{"compound": "indium arsenide", "space_group": "Imm2", "system": "V_As^{0} center, biaxially strained by +2.25% in the (110) plane, cell of 32 atoms", "method": "PBE", "remark": "doubtful: the moment doesn't fit the electron count, so bands are partly filled on this k-mesh", "total spin magnetic moment of the cell [μB]": 0.516, "largest on-site spin moment [μB]": 0.039}
{"compound": "ordered Cd0.5Zn0.5Cl2", "system": "sheet", "method": "r2SCAN", "electron affinity χ [eV]": 3.59}
{"compound": "SnWS3Se", "system": "sheet", "method": "WC", "density of states N(E) averaged over approximately EF ± 0.4 eV [states/eV per atom]": 0.343}
{"compound": "ordered Ga0.8Al0.2P (100) surface", "space_group": "I-4", "system": "t_film = 17.4 Å", "method": "PBE+D3", "ionization potential [eV]": 4.51}
{"compound": "B20 MnSi", "space_group": "P213", "system": "(001) surface, 4.5 Å film", "method": "PBE", "γ_surf [J m-2]": 2.00}
{"compound": "Hf3CN2", "space_group": "P-3m1", "system": "P substituting for C, 1 in 4", "method": "LDA", "density of states N(E) averaged over approximately EF ± 0.4 eV [states/eV per atom]": 0.274}
{"compound": "TaK2AsO6", "space_group": "Fm-3m", "method": "MACE-MPA-0 (machine-learned potential)", "formation energy from the elements [eV/atom]": -2.10}
{"compound": "LiInTe2", "space_group": "I4/mcm", "method": "PBEsol", "calculated density [g/cm^3]": 5.579, "average distance from each atom to its closest neighbor [Å]": 2.960, "a [Å]": 7.992, "c [Å]": 7.027, "average distance from Li to its 10 nearest neighbors [Å]": 3.411, "experimental value": "LiInTe2 (tetragonal, I-42d): density = 4.87 g/cm³"}
{"compound": "MgCdTiSnO6", "space_group": "R3", "method": "PBE", "hole conductivity effective mass (directional harmonic mean) [m_e]": 1.408}
{"compound": "Ru3Sc2ZrP3", "space_group": "Amm2", "method": "PBE", "calculated density [g/cm^3]": 7.026, "average distance from each atom to its closest neighbor [Å]": 2.537, "a [Å]": 3.689, "unit-cell parameter b [Å]": 11.29, "c [Å]": 6.554, "average distance from Sc to its 11 nearest neighbors [Å]": 2.840}
{"compound": "cotunnite-type SnCl2", "space_group": "Pnma", "system": "In substituting for Sn, 1 in 8", "method": "r2SCAN+rVV10", "total spin magnetic moment of the cell [μB]": 1, "largest on-site spin moment [μB]": 0.421}
{"compound": "bcc lithium", "system": "Y_Li center, 1 out of 54", "method": "PW91", "substitution energy [eV]": 0.75}
{"compound": "ordered GeSe0.25S0.75", "space_group": "R3m", "method": "LDA", "calculated energy band gap [eV]": 0.29}
{"compound": "Pd2ZnMn (110) surface", "space_group": "Pmmm", "system": "t_film = 4.5 Å", "method": "PBE", "γ_surf [J m-2]": 1.21}
{"compound": "wurtzite MgTe", "space_group": "P63mc", "system": "(11-20) surface, 6.8 Å film", "method": "LDA", "electron affinity χ [eV]": 3.51}
{"compound": "TiSiN2O", "space_group": "Cc", "system": "(010) surface, 11.6 Å film", "method": "PBEsol", "electron affinity χ [eV]": 3.34}